H-passivated Si(001)-(2×1) with +3.0% biaxial in-plane strain, reaction Ge2H6(g) + H* → GeH3* + GeH4(g) (exchange with a surface group; the molecule's Ge atom gives one of its own H atoms to the leaving group, and takes the surface's) at a surface Si atom, 2.51 nm² simulation cell / transition-state theory on RPBE//r2SCAN+rVV10 (remark: not checked against measurements) / log10 of the rate of crossing the barrier in s⁻¹ (from the gas at 1 Torr, per free site, 400 °C): -9.7 / log10 of the rate of crossing the barrier in s⁻¹ (from the gas at 1 Torr, per free site, 600 °C): -6.7 / log10 of the rate of crossing the barrier in s⁻¹ (from the gas at 1 Torr, per free site, 800 °C): -4.7 / log10 of the rate of crossing the barrier in s⁻¹ (from the gas at 1 Torr, per free site, 1000 °C): -3.4